DFT results

At the HSE06 level, Ca2Mg2ThGe3O12 (space group Ibca) shows a calculated band-gap energy of 4.85 eV.

At the r2SCAN level, GaAs (space group P4_2/mnm) shows a net magnetization of 0.00 Bohr magnetons per atom.

According to r2SCAN, α-ThC2 (space group C2/c) has a net magnetization of 0.00 Bohr magnetons per atom.

According to r2SCAN+rVV10, CsBa2PCl2 (space group P63/mmc) has a cell volume per atom of 36.6 Å^3/atom.